Calculated properties

| crystal | symmetry | functional | result |
|---|---|---|---|
| NbRh | P2/m | r²SCAN | volumetric mass density 10.37 g/cm^3; energy relative to competing phases 18 meV atom⁻¹; cohesive energy 6.35 eV/atom; total DOS at the Fermi energy 0.97 per eV per atom |
| Sc3GaO6 | R-3 | r²SCAN | volumetric mass density 4.39 g/cm^3; energy relative to competing phases 11 meV atom⁻¹; cohesive energy 6.58 eV/atom |
| Mg2HgTe3 | Cc | r2SCAN+rVV10 | volumetric mass density 5.17 g/cm^3; energy relative to competing phases 12 meV atom⁻¹; cohesive energy 2.71 eV/atom |
| BaPtAs2 | Cmcm | r²SCAN | volumetric mass density 8.52 g/cm^3; energy relative to competing phases 27 meV atom⁻¹; cohesive energy 4.33 eV/atom; total DOS at the Fermi energy 0.32 per eV per atom |
| Ba2ZnO3 | C2/c | r2SCAN+rVV10 | volumetric mass density 6.26 g/cm^3; energy relative to competing phases -32 meV atom⁻¹; cohesive energy 4.97 eV/atom |
| MgNi3C | Pm-3m | PBEsol | volumetric mass density 6.57 g/cm^3; energy relative to competing phases 45 meV atom⁻¹; total DOS at the Fermi energy 1.07 per eV per atom |
| CaGaP | Pnma | r²SCAN | volumetric mass density 3.59 g/cm^3; energy relative to competing phases 12 meV atom⁻¹; cohesive energy 3.71 eV/atom; total DOS at the Fermi energy 0.05 per eV per atom |
| YCuGa3 | I-4m2 | r²SCAN | volumetric mass density 6.86 g/cm^3; energy relative to competing phases 9 meV atom⁻¹; cohesive energy 3.84 eV/atom; total DOS at the Fermi energy 0.20 per eV per atom |
| CaGeI4 | C2/m | r2SCAN+rVV10 | volumetric mass density 4.53 g/cm^3; energy relative to competing phases 7 meV atom⁻¹; cohesive energy 3.09 eV/atom |
| Pb31CoSe32 | P4/mmm | r2SCAN+rVV10 | volumetric mass density 8.18 g/cm^3; energy relative to competing phases 23 meV atom⁻¹; cohesive energy 3.57 eV/atom; total DOS at the Fermi energy 0.00 per eV per atom |
| Pr2BiN | P4/nmm | r²SCAN | volumetric mass density 7.76 g/cm^3; energy relative to competing phases 2 meV atom⁻¹; total DOS at the Fermi energy 0.12 per eV per atom |
| Sc6F | P-31m | r²SCAN | volumetric mass density 3.18 g/cm^3; cohesive energy 4.30 eV/atom; total DOS at the Fermi energy 1.172 per eV per atom |
| TmBiO3 | R3c | r²SCAN | volumetric mass density 9.25 g/cm^3; energy relative to competing phases 42 meV atom⁻¹ |
| LaO(O2) | Cmcm | r2SCAN+rVV10 | volumetric mass density 5.86 g/cm^3; energy relative to competing phases 42 meV atom⁻¹; cohesive energy 5.57 eV/atom |
| Sc2Rh3Ga | R-3m | r²SCAN | volumetric mass density 7.99 g/cm^3; energy relative to competing phases 164 meV atom⁻¹; cohesive energy 5.42 eV/atom; total DOS at the Fermi energy 0.47 per eV per atom |
| AuCu3-type TmPt3 | - | r²SCAN | volumetric mass density 18.77 g/cm^3; energy relative to competing phases -144 meV atom⁻¹; total DOS at the Fermi energy 0.72 per eV per atom |